First-principles data

LAK on r2SCAN geometries run on GaSb (F-43m) with B on 3.12% of the Ga sites (5.5×10²⁰ cm⁻³), periodic array of neutral dopants, at the undoped r2SCAN+rVV10 lattice, no spin-orbit coupling (remark: not checked against measurements) finished: energy of the lowest split conduction-band-edge level in the doped crystal relative to the undoped edge = -0.179 eV, fraction of conduction-band-edge spectral weight in the lowest of the split levels = 65 %, E(2nd-lowest split CBM level, doped) − E_CBM(undoped) = 0.100 eV, spectral weight of the second-lowest sublevel of the split CBM = 32 %
LAK on r2SCAN geometries run on β-phase Ga2O3 (C2/m) at a doping level of 1.6×10²¹ cm⁻³ (Bi substituting for 4.17% of the Ga atoms), neutral dopants periodically arranged on C_s sites with 6-fold oxygen coordination, undoped lattice constants from r2SCAN, SOC omitted (remark: not checked against measurements; the conduction band edge is ill-defined) finished: energy of the lowest split conduction-band-edge level in the doped crystal relative to the undoped edge = -2.110 eV, fraction of conduction-band-edge spectral weight in the lowest of the split levels = 24 %, E(2nd-lowest split CBM level, doped) − E_CBM(undoped) = 0.395 eV, spectral weight of the second-lowest sublevel of the split CBM = 74 %
HSE06 on r2SCAN geometries run on P4̅m2 InAlP2 with Se at 1.4×10²¹ cm⁻³ on 6.25% of P sites, non-SOC calculation, ordered alloy host at its undoped r2SCAN lattice constants, periodic neutral impurity array (remark: not checked against measurements) finished: energy of the lowest split conduction-band-edge level in the doped crystal relative to the undoped edge = -0.319 eV, fraction of conduction-band-edge spectral weight in the lowest of the split levels = 43 %, E(2nd-lowest split CBM level, doped) − E_CBM(undoped) = 0.033 eV, spectral weight of the second-lowest sublevel of the split CBM = 51 %
LAK on r2SCAN geometries run on 4H-SiC (P63mc) with Be on 2.78% of the C sites (1.3×10²¹ cm⁻³), periodic array of neutral dopants, site beside 4 Si (quasi-cubic), at the undoped r2SCAN lattice, site symmetry 3m, no spin-orbit coupling (remark: not checked against measurements; another form is close in energy, and other methods may prefer it) finished: doping-induced shift of the lowest level of the split conduction band edge (minority spin) = 0.086 eV, spectral wt. (lowest CB-edge sublevel, minority spin) = 62 %, minority-spin CB edge shift (doped − undoped), second-lowest split level = 0.260 eV, spectral weight of the second-lowest-energy component of the split conduction band minimum in the minority-spin channel = 33 %
DFT (r2SCAN) run on BN in the cubic F-43m structure with 3.12% of the N atoms replaced by C (2.7×10²¹ cm⁻³), neutral dopants in a periodic supercell, lattice constants fixed at the undoped r2SCAN values, -43m site symmetry, without SOC (remark: not checked against measurements; another form is close in energy, and other methods may prefer it) finished: energy of the lowest split conduction-band-edge level in the doped crystal relative to the undoped edge = 0.083 eV, fraction of conduction-band-edge spectral weight in the lowest of the split levels = 67 %, E(2nd-lowest split CBM level, doped) − E_CBM(undoped) = 0.187 eV, spectral weight of the second-lowest sublevel of the split CBM = 33 %
TASK on r2SCAN geometries run on InSb (space group F-43m) doped with 4.5×10²⁰ cm⁻³ C occupying 3.12% of the Sb sublattice, neutral dopants in a periodic supercell, lattice constants fixed at the undoped r2SCAN+rVV10 values, without SOC (remark: not checked against measurements) finished: energy of the lowest split conduction-band-edge level in the doped crystal relative to the undoped edge = -0.239 eV, fraction of conduction-band-edge spectral weight in the lowest of the split levels = 85 %, E(2nd-lowest split CBM level, doped) − E_CBM(undoped) = 0.651 eV, spectral weight of the second-lowest sublevel of the split CBM = 11 %
TASK on r2SCAN geometries run on AlAs (F-43m) at 6.25% Ge occupancy of the As site (1.4×10²¹ Ge atoms per cm³), periodically repeated neutral dopants, lattice constants fixed at the undoped r2SCAN values, no SOC (remark: not checked against measurements) finished: energy of the lowest split conduction-band-edge level in the doped crystal relative to the undoped edge = 0.062 eV, fraction of conduction-band-edge spectral weight in the lowest of the split levels = 66 %, E(2nd-lowest split CBM level, doped) − E_CBM(undoped) = 0.112 eV, spectral weight of the second-lowest sublevel of the split CBM = 33 %